Calculated properties

At the ωB97M-V//ωB97X-D3(BJ) level, the gas-phase dissociation Ir(acac)3⁺ → Ir(acac)2⁺ + acac (acac: acetylacetonato) (remark: not checked against measurements) shows a 0 K dissociation energy of 3.40 eV.

At the r2SCAN level, the Σ = 57 (871)/[-111] symmetrical tilt boundary in BCC tungsten shows a largest interstitial site radius, taken to the nearest atomic centre rather than the atom's surface of 2.05 Å.

According to ωB97M(2)//PBE0-D3(BJ), the gas-phase reaction Zn(C2H5)(acac) → Zn(C2H5)(CH3) + CH3C(O)CHCO (acac: acetylacetonate) (remark: not checked against measurements) has a reaction enthalpy ΔrH at T = 298 K of 225.4 kJ/mol.

According to ωB97M-V//ωB97X-D3(BJ), gaseous Ir(O2CH) (name: (formato)iridium) (remark: a ground state's spin is unsure) has a ground-state spin multiplicity (2S + 1) of 3.